Formula & Symmetry & System & Method & Remark & Result \\
\hline
ordered Si$_{0.5}$Ge$_{0.5}$ & No. 187 & +1.6% [11-20] uniaxial strain & PET-OMat-S (machine-learned potential) & - & strain energy per atom 2.059 meV/atom; stress along the uniaxial loading direction (positive for tension) 1.925 GPa \\
K1 O2 Sc1 & No. 166 & (0001) biaxial strain, ε = +1.6% & MACE-MPA-0 (machine-learned potential) & - & strain energy per atom 6.154 meV/atom; mean in-plane stress σ$_{∥}$ (positive = tensile) 4.236 GPa \\
ordered In$_{0.25}$Ga$_{0.75}$P & No. 160 & (0001) biaxial strain, ε = +1.5% & PET-OMAD-S (machine-learned potential) & - & strain energy per atom 4.557 meV/atom; mean in-plane stress σ$_{∥}$ (positive = tensile) 2.237 GPa \\
As4 Ba8 H2 O1 & No. 139 & under uniaxial strain of +1% in the [001] direction, other dimensions fixed & PBEsol & - & strain energy per atom 0.748 meV/atom; stress along the uniaxial loading direction (positive for tension) 0.797 GPa \\
Cs2AgTaS4 & Fddd & +1.5% uniaxial strain along [100] & PET-OMAD-S (machine-learned potential) & - & strain energy per atom 1.206 meV/atom; stress along the uniaxial loading direction (positive for tension) 0.818 GPa \\
TiTaNbCo9 & P4mm & +2.4% biaxial strain in the (001) plane & PBEsol & doubtful & strain energy per atom 14.62 meV/atom \\
molybdenum mononitride & No. 194 & +2.4% [0001] uniaxial strain & SevenNet-0 (machine-learned potential) & - & strain energy per atom 11.93 meV/atom; stress along the uniaxial loading direction (positive for tension) 15.86 GPa \\
In3Ga2As5 & I-4m2 & -1.5% biaxial strain in the (100) plane, other dimensions held & PBE & - & strain energy per atom 5.215 meV/atom; mean in-plane stress σ$_{∥}$ (positive = tensile) -2.053 GPa \\